Hf6C2N3 [P-31m], dilute Ni solute; r2SCAN meta-GGA; heat of solution of nickel on the nitrogen sublattice: 0.99 eV; enthalpy of solution of Ni substituting for N at the solubility limit: 2.18 eV; misfit volume of substitutional nickel on the nitrogen sublattice: 11.1 Å3